Formula & Symmetry & Method & Remark & Formation energy from the elements [eV per atom] & lab value \\
\hline
trigonal V$_{2}$Al$_{9}$Pb$_{3}$ & P$\bar{3}$m1 & PBE & - & 0.20 & - \\
tetragonal AlTaO$_{4}$ & P$\bar{4}$m2 & revPBE & doubtful: it includes the strain energy of another functional's geometry & -2.48 & - \\
tetragonal Al$_{5}$N$_{3}$As$_{2}$ & I$\bar{4}$m2 & LAK & doubtful: it includes the strain energy of another functional's geometry & -0.82 & - \\
monoclinic Ga$_{5}$As$_{4}$Sb & Cm & PBEsol & - & -0.26 & - \\
triclinic TaNbSe$_{5}$ & P1 & r2SCAN+D3(BJ)-ATM & - & -0.59 & - \\
marcasite FeS2 & Pnnm & PBE & - & -0.52 & formation enthalpy = -169.4 kJ/mol (marcasite, 298 K) \\
monoclinic CdMn$_{2}$ZnSe$_{4}$ & Pm & PBE & not the ground state & -0.52 & - \\
MnRhB2P2 & Pm & PET-OMat-S (machine-learned potential) & - & -0.13 & - \\